Calculated properties

Q: What does r2SCAN shifted to the HSE06 gap give for Na3YNp2S6 [C2/m]?
A: The refractive index n for 589 nm light polarised normal to (001) is 2.28, the refractive index along the b axis at 589 nm is 3.01 and the RI at 589 nm (along a) is 3.01.

Task: estimate the r2SCAN shifted to the HSE06 gap result for RbLiHo2O4 [Cmcm].
Answer: RI at 589 nm (along a) 1.89, refractive index along the b axis at 589 nm 1.85 and nc(589 nm) 1.87

Task: estimate the r2SCAN+rVV10 shifted to the HSE06 gap result for ordered CsI0.5Br3.5 [I4/mmm].
Answer: ordinary refractive index at 589 nm 3.38 and nc(589 nm) 3.25

Task: estimate the r2SCAN+U shifted to the HSE06 gap result for VBO3 [P21/m].
Answer: 589 nm refractive index along an indicatrix axis inclined at 52° to a 1.92, refractive index along the b axis at 589 nm 2.05 and n at 589 nm along the indicatrix axis 33° from the crystallographic c axis 2.14

Q: What does r2SCAN shifted to the HSE06 gap give for Pb3O4 [Pbam]?
A: The RI at 589 nm (along a) is 2.47, the refractive index along the b axis at 589 nm is 2.59 and the nc(589 nm) is 2.57.
In experiments on Pb3O4 (minium, P42/mbc), the refractive index is 2.42 (at 589 nm, in the basal plane) and the refractive index is 2.41 (at 589 nm, along c).

Q: What does r2SCAN+rVV10 shifted to the HSE06 gap give for C22H36F8I2N2O2 [P-1]?
A: The 589 nm refractive index along an indicatrix axis inclined at 26° to a is 1.58, the n at 589 nm along the indicatrix axis 5° from the crystallographic c axis is 1.58 and the real part of the refractive index at 589 nm with the electric field 32° off the b axis is 1.76.

Task: estimate the r2SCAN+rVV10 shifted to the HSE06 gap result for C20H14F2 [P21/c].
Answer: refractive index along the b axis at 589 nm 1.83, 589 nm refractive index along an indicatrix axis inclined at 19° to a 2.04 and n at 589 nm along the indicatrix axis 29° from the crystallographic c axis 2.33

Q: What does r2SCAN+U shifted to the HSE06 gap give for Ni2FeNbO6 [R3]?
A: The ordinary refractive index at 589 nm is 2.39 and the nc(589 nm) is 2.31.

Q: What does r2SCAN+rVV10 shifted to the HSE06 gap give for K2Tl2PbCl6 [C2/m]?
A: The 589 nm refractive index along an indicatrix axis inclined at 28° to a is 1.88, the refractive index along the b axis at 589 nm is 1.92 and the n at 589 nm along the indicatrix axis 47° from the crystallographic c axis is 1.93.

Q: What does r2SCAN+rVV10 shifted to the HSE06 gap give for PuOCl4 [I4/m]?
A: The ordinary refractive index at 589 nm is 3.12 and the nc(589 nm) is 2.49.

Q: What does r2SCAN+rVV10 shifted to the HSE06 gap give for TlCdBr3 [Pnma]?
A: The RI at 589 nm (along a) is 2.23, the refractive index along the b axis at 589 nm is 2.23 and the nc(589 nm) is 2.24.

Task: estimate the r2SCAN shifted to the HSE06 gap result for NaTaS6 [Cc].
Answer: 589 nm refractive index along an indicatrix axis inclined at 18° to a 2.62, refractive index along the b axis at 589 nm 2.66 and n at 589 nm along the indicatrix axis 26° from the crystallographic c axis 2.80

Q: What does r2SCAN shifted to the HSE06 gap give for K3Mg2US6 [C2/m]?
A: The refractive index n for 589 nm light polarised normal to (001) is 2.12, the refractive index along the b axis at 589 nm is 2.25 and the RI at 589 nm (along a) is 2.25.

Task: estimate the r2SCAN+rVV10 shifted to the HSE06 gap result for Cs2NiVS4 [C2/c].
Answer: 589 nm refractive index along an indicatrix axis inclined at 23° to a 2.31, n at 589 nm along the indicatrix axis 50° from the crystallographic c axis 2.42 and real part of the refractive index at 589 nm with the electric field 4° off the b axis 2.79

Q: What does r2SCAN+rVV10 shifted to the HSE06 gap give for ordered In0.5Al0.5Se [Cm]?
A: The n at 589 nm along the indicatrix axis 37° from the crystallographic c axis is 3.25, the 589 nm refractive index along an indicatrix axis inclined at 48° to a is 3.99 and the refractive index along the b axis at 589 nm is 4.19.

Q: What does r2SCAN shifted to the HSE06 gap give for AuOCl [R-3]?
A: The ordinary refractive index at 589 nm is 2.47 and the nc(589 nm) is 2.73.

Q: What does r2SCAN+rVV10 shifted to the HSE06 gap give for Cs2AgAlSb2 [Ibam]?
A: The RI at 589 nm (along a) is 4.00, the refractive index along the b axis at 589 nm is 3.25 and the nc(589 nm) is 3.72.

Q: What does r2SCAN+rVV10 shifted to the HSE06 gap give for C4H4CdN10 [Pbcn]?
A: The RI at 589 nm (along a) is 6.03, the refractive index along the b axis at 589 nm is 3.68 and the nc(589 nm) is 6.56.

Q: What does r2SCAN+U shifted to the HSE06 gap give for Sr6InCr(BO3)6 [R-3]?
A: The ordinary refractive index at 589 nm is 1.75 and the nc(589 nm) is 1.77.

Q: What does r2SCAN shifted to the HSE06 gap give for Pr2O2Te [I4/mmm]?
A: The ordinary refractive index at 589 nm is 2.74 and the nc(589 nm) is 2.46.

Task: estimate the r2SCAN shifted to the HSE06 gap result for K2Ti(BO3)2 [R-3m].
Answer: ordinary refractive index at 589 nm 1.93 and nc(589 nm) 1.78

Task: estimate the r2SCAN+U shifted to the HSE06 gap result for RbK2VF5 [Immm].
Answer: RI at 589 nm (along a) 1.47, refractive index along the b axis at 589 nm 1.46 and nc(589 nm) 1.47

Q: What does r2SCAN+rVV10 shifted to the HSE06 gap give for NaLaIn2Br6 [R3]?
A: The ordinary refractive index at 589 nm is 2.05 and the nc(589 nm) is 2.02.

Task: estimate the r2SCAN+U+rVV10 shifted to the HSE06 gap result for TlHg2MnCl8 [P-1].
Answer: n at 589 nm along the indicatrix axis 48° from the crystallographic c axis 2.04, real part of the refractive index at 589 nm with the electric field 25° off the b axis 2.24 and 589 nm refractive index along an indicatrix axis inclined at 25° to a 2.32

Task: estimate the r2SCAN shifted to the HSE06 gap result for ferroelectric LiNbO3.
Answer: ordinary refractive index at 589 nm 2.26 and nc(589 nm) 2.16
As measured, it has a refractive index of 2.31 (single crystal, at 577 nm, in the basal plane) and a refractive index of 2.2 (at 550 nm, along c, 300 K).

Q: What does r2SCAN+rVV10 shifted to the HSE06 gap give for C7H6N2O2S [Pna21]?
A: The RI at 589 nm (along a) is 1.94, the refractive index along the b axis at 589 nm is 1.93 and the nc(589 nm) is 2.05.

Task: estimate the r2SCAN shifted to the HSE06 gap result for alpha-Hg2Te2O7.
Answer: n at 589 nm along the indicatrix axis 27° from the crystallographic c axis 2.23, refractive index along the b axis at 589 nm 2.30 and 589 nm refractive index along an indicatrix axis inclined at 50° to a 2.37

Task: estimate the r2SCAN shifted to the HSE06 gap result for Lu2WO6 [P2/c].
Answer: refractive index along the b axis at 589 nm 2.16, 589 nm refractive index along an indicatrix axis inclined at 46° to a 2.16 and n at 589 nm along the indicatrix axis 31° from the crystallographic c axis 2.26

Q: What does r2SCAN shifted to the HSE06 gap give for Li4CdO3 [R-3m]?
A: The ordinary refractive index at 589 nm is 1.83 and the nc(589 nm) is 1.86.

Task: estimate the r2SCAN+rVV10 shifted to the HSE06 gap result for C8H14N2O7 [P-1].
Answer: 589 nm refractive index along an indicatrix axis inclined at 37° to a 1.54, real part of the refractive index at 589 nm with the electric field 29° off the b axis 1.69 and n at 589 nm along the indicatrix axis 11° from the crystallographic c axis 1.70

Q: What does r2SCAN shifted to the HSE06 gap give for Ca2OBrF [C2/m]?
A: The n at 589 nm along the indicatrix axis 18° from the crystallographic c axis is 1.72, the refractive index along the b axis at 589 nm is 1.75 and the 589 nm refractive index along an indicatrix axis inclined at 55° to a is 1.77.

Q: What does r2SCAN+rVV10 shifted to the HSE06 gap give for NaLiPo [P4/nmm]?
A: The ordinary refractive index at 589 nm is 2.77 and the nc(589 nm) is 2.71.